Simulation summary

Calculations on Co6Sn5Al in Cmmm (+2.4% biaxial strain in the (010) plane) with HSE06 hybrid DFT yield a near-Fermi-level density of states (DOS, window half-width ≈ 0.4 eV) of 0.203 states/eV per atom, a spin polarisation of the electronic states near the Fermi level of 14.92 % and a maximum local spin moment of 1.209 Bohr magnetons.